First-principles data

Q: What does r2SCAN give for In<sub>3</sub>Cu<sub>2</sub>Mn<sub>2</sub> (No. 62) (remark: the magnetic order is undecided)?
A: The site magnetic moment (max.) is 3.79 Bohr magnetons, the magnetization is 0.00 T, the abs(P(E<sub>F</sub>)) is 0.00 % and the ferromagnetic stabilization energy relative to the lowest competing magnetic order is -35 meV per magnetic atom.

Q: What does r2SCAN give for Pt<sub>7</sub>Mg<sub>4</sub>Pr<sub>23</sub> (No. 186) (remark: 4f moments left out; the magnetic order is undecided)?
A: The site magnetic moment (max.) is 0.05 Bohr magnetons, the magnetization is 0.01 T, the abs(P(E<sub>F</sub>)) is 3 % and the ferromagnetic stabilization energy relative to the lowest competing magnetic order is 1 meV per magnetic atom.

Q: What does r2SCAN+U give for V<sub>2</sub>MnMgO<sub>8</sub> (No. 12) (remark: the magnetic order is undecided)?
A: The site magnetic moment (max.) is 2.59 Bohr magnetons, the magnetization is 0.25 T and the ferromagnetic stabilization energy relative to the lowest competing magnetic order is 0.0 meV per magnetic atom.

Q: What does r2SCAN give for V<sub>7</sub>S<sub>8</sub> (No. 2)?
A: The site magnetic moment (max.) is 2.22 Bohr magnetons, the magnetization is 0.00 T and the ferromagnetic stabilization energy relative to the lowest competing magnetic order is -185 meV per magnetic atom.

Q: What does r2SCAN give for Sn<sub>2</sub>Ni<sub>3</sub>Mn (No. 164)?
A: The site magnetic moment (max.) is 3.89 Bohr magnetons, the magnetization is 0.00 T, the abs(P(E<sub>F</sub>)) is 0.00 % and the ferromagnetic stabilization energy relative to the lowest competing magnetic order is -44 meV per magnetic atom.

Task: estimate the r2SCAN result for Hf<sub>7</sub>AuO<sub>16</sub> (No. 1) (remark: the magnetic order is undecided).
Answer: site magnetic moment (max.) 0.37 Bohr magnetons, magnetization 0.04 T and ferromagnetic stabilization energy relative to the lowest competing magnetic order -0.7 meV per magnetic atom

Task: estimate the r2SCAN result for Hf<sub>3</sub>Y<sub>2</sub>Ge<sub>4</sub> (No. 62).
Answer: site magnetic moment (max.) 0.19 Bohr magnetons, magnetization 0.06 T and abs(P(E<sub>F</sub>)) 7 %

Task: estimate the r2SCAN result for FeO2 (P42/mnm).
Answer: site magnetic moment (max.) 2.93 Bohr magnetons, magnetization 0.00 T and ferromagnetic stabilization energy relative to the lowest competing magnetic order -198 meV per magnetic atom

Task: estimate the r2SCAN result for Ni6RuPt5 (Pmmm).
Answer: site magnetic moment (max.) 1.77 Bohr magnetons, magnetization 0.70 T, abs(P(E<sub>F</sub>)) 62 % and ferromagnetic stabilization energy relative to the lowest competing magnetic order 35 meV per magnetic atom

Task: estimate the r2SCAN result for Ga2IrO6 (Pnnm).
Answer: site magnetic moment (max.) 0.39 Bohr magnetons, magnetization 0.00 T, abs(P(E<sub>F</sub>)) 0.00 % and ferromagnetic stabilization energy relative to the lowest competing magnetic order -18 meV per magnetic atom

Task: estimate the r2SCAN result for TiMn<sub>2</sub>O<sub>6</sub> (No. 58).
Answer: site magnetic moment (max.) 2.44 Bohr magnetons, magnetization 0.00 T and ferromagnetic stabilization energy relative to the lowest competing magnetic order -39 meV per magnetic atom

Task: estimate the r2SCAN result for Al<sub>3</sub>MoZr<sub>2</sub> (No. 194).
Answer: site magnetic moment (max.) 0.20 Bohr magnetons, magnetization 0.09 T, abs(P(E<sub>F</sub>)) 6 % and ferromagnetic stabilization energy relative to the lowest competing magnetic order 14 meV per magnetic atom